Simulation summary

Formula  Case  Theory  Remark  Reactive adsorption energy relative to the gas-phase molecule (negative = exothermic) [eV]
acetylacetone (enol) adsorbed on Si(100)-(2×1), with one OH and one H on each dimer, and every OH on the same side of the row  coverage 0.85 per nm², reacted: 1 of its O on 1 Si, 1 of its C on 1 Si, inserted into a surface bond, and in the surface 1 Si-Si bond opened  HSE06-D3//r²SCAN+rVV10  not checked against measurements; other products may be lower  -1.25
atomic H adsorbed on TiN(111), with a full layer of O in the places of the next N, and H on one O in three  coverage 1.08 per nm², reacted: H2 (with H from the surface, unbound)  rev-vdW-DF2  not checked against measurements; an idealized termination; other products may be lower  -2.66
Sn(NMe2)4 adsorbed on bare Ru(0001)  coverage 0.99 per nm², reacted: split into SnC6H18N3 (on Ru) and C2H6N (on Ru), 1 Sn-N bond opened  rev-vdW-DF2  the same calculation in r2SCAN+rVV10 missed its lab check; other products may be lower  -4.94
AlEt3 adsorbed on Ge(100)-(2×1), with one Cl on each dimer atom  coverage 0.78 per nm², reacted: split into AlC4H10Cl (with Cl from the surface, on Cl) and C2H5 (on Ge), 1 Al-C bond opened  ωB97M-V//r²SCAN+rVV10  not checked against measurements; counts from the monomer, though the vapour can be largely dimers; other products may be lower  -2.09
dried amorphous SiO2 with strained, exposed Si sites, 1.4 free OH/nm² and adsorbed SiH4  coverage 0.69 per nm², reacted: split into SiH3 (on O) and H (on Si), 1 Si-H bond opened  rev-vdW-DF2//r²SCAN+rVV10  the same calculation in r2SCAN+rVV10 missed its lab check; one small patch, and a learned potential made the glass; the surface is metastable, as it has a lower form; other products may be lower  -1.40
MoF6/m-HfO2(-111) (clean surface)  coverage 0.76 per nm², reacted: split into MoF5 (on Hf and O) and F (on Hf), 1 Mo-F bond opened  rev-vdW-DF2//r²SCAN+rVV10  not checked against measurements; other products may be lower  -2.71
NEt3 adsorbed on hydroxylated anatase TiO2(001), with 4.7 terminal OH per nm²  coverage 0.78 per nm², reacted: C6H16N (with H from the surface, unbound)  RPBE-D3//r²SCAN+rVV10  not checked against measurements; the real surface's reconstruction is left out; other products may be lower  -1.46
SiCl4 adsorbed on GaN(0001), with OH on three in four of the top Ga atoms and H2O on the rest  coverage 0.95 per nm², reacted: split into SiOCl3 (with O from the surface, unbound) and Cl (on Ga), 1 Si-Cl bond opened  ωB97M-V//r²SCAN+rVV10  not checked against measurements; the slab has an unscreened polarization field; the surface is metastable, as it has a lower form; other products may be lower  -1.62
PH3 on the bare Ta-terminated θ-TaN(0001) surface  coverage 1.12 per nm², reacted: split into PH (on Ta) and 2 × H (on Ta), 2 P-H bonds opened  rev-vdW-DF2  the same calculation in r2SCAN+rVV10 missed its lab check; the surface is metastable, as it has a lower form; other products may be lower  -5.27
CO adsorption complex on hydroxylated wz-ZnO(10-10) (3.0 terminal OH/nm², 3.0 bridging OH/nm², 3.0 H2O/nm²)  coverage 0.75 per nm², reacted: CHO2 (with OH from the surface, on Zn)  rev-vdW-DF2//r²SCAN+rVV10  not checked against measurements; other products may be lower  -0.31
ZnMe2 adsorbed on bare Mo(110)  coverage 0.89 per nm², reacted: split into ZnCH3 (on Mo) and CH3 (on Mo), 1 Zn-C bond opened  vdW-DF2  the same calculation in r2SCAN+rVV10 missed its lab check; other products may be lower  -1.45
SiMeCl3 adsorbed on hydroxylated monoclinic ZrO2(-111), with 4.5 bridging OH per nm²  coverage 0.75 per nm², reacted: split into SiCH3Cl2 (on O and Zr) and Cl (on Zr), 1 Si-Cl bond opened  ωB97M-V//r²SCAN+rVV10  not checked against measurements; other products may be lower  -2.57
SiCl4 on hydroxylated α-Al2O3 (0001) with 5.1 on-top OH and 5.1 bridging OH groups per nm²  coverage 0.73 per nm², reacted: split into SiOHCl3 (with OH from the surface, unbound) and Cl (on Al), 1 Si-Cl bond opened  ωB97M-V//r²SCAN+rVV10  not checked against measurements; other products may be lower  -1.40
NH adsorbed on the hydrogen-terminated Si0.5Ge0.5(100) surface with a (2×1) dimer reconstruction and a single H on each dimer atom  coverage 0.82 per nm², reacted: NH2 (with H from the surface, on Si)  r²SCAN+rVV10  not checked against measurements; one random arrangement of the alloy; other products may be lower  -4.71
HI adsorbed on bare RuAl(110)  coverage 1.00 per nm², reacted: split into I (on Ru) and H (on Ru), 1 I-H bond opened  RPBE  the same calculation in r2SCAN+rVV10 missed its lab check; other products may be lower  -2.23
H2S adsorbed on bare C54-TiSi2(001)  coverage 0.64 per nm², reacted: split into SH (on Si and Ti) and H (on Si and Ti), 1 S-H bond opened  r²SCAN+rVV10  not checked against measurements; the thin slab distorts; the surface is metastable, as it has a lower form; other products may be lower  -1.81
diethylzinc (DEZ) adsorbed on a bare Cu(111) slab  coverage 0.67 per nm², reacted: split into ZnC2H5 (on Cu) and C2H5 (on Cu), 1 Zn-C bond opened  rev-vdW-DF2  the same calculation in r2SCAN+rVV10 missed its lab check; other products may be lower  -1.11
NF3 on hydroxylated bixbyite Y2O3(111) with 3.1 bridging OH per nm²  coverage 0.52 per nm², reacted: split into NO (with O from the surface, on O and Y) and 3 × F (on Y), 3 F-N bonds opened  HSE06-D3//r²SCAN+rVV10  not checked against measurements; other products may be lower  -6.63
CF3COOH adsorbate on NH2/NH-terminated β-Si3N4(0001) (6.0 NH2 nm⁻², 6.0 NH nm⁻²)  coverage 0.67 per nm², reacted: split into C2O2F3 (unbound) and H (on N), 1 O-H bond opened  rev-vdW-DF2//r²SCAN+rVV10  not checked against measurements  -1.11
SiCl2 adsorbed on bare Rh(111)  coverage 1.01 per nm², reacted: split into SiCl (on Rh) and Cl (on Rh), 1 Si-Cl bond opened  rev-vdW-DF2  the same calculation in r2SCAN+rVV10 missed its lab check; other products may be lower  -3.98
SiMe2Cl2 adsorbed on bare CoSi2(111), ending in a Si-Co-Si trilayer  coverage 0.91 per nm², reacted: split into SiC2H6Cl (on Co) and Cl (on Co and Si), 1 Si-Cl bond opened  r²SCAN+rVV10  not checked against measurements; other products may be lower  -1.22
InMe3 adsorbed on bare β-Mo2N(001)  coverage 0.69 per nm², reacted: split into InCH3 (on Mo) and 2 × CH3 (on Mo), 2 In-C bonds opened  r²SCAN+rVV10  this method missed its lab check; the surface is metastable, as it has a lower form; other products may be lower  -2.86